Ta_Hf point defect close to the interface of amorphous HfO2 on amorphous SiO2, 0.1 Å into the amorphous HfO2 from interface 2, at a site bonded to 7 O by HSE (remark: one site in one model; this method missed its lab check) -> one third of the trace of the 181Ta hyperfine tensor A, atom with the most spin, charge state -2 -124.3 MHz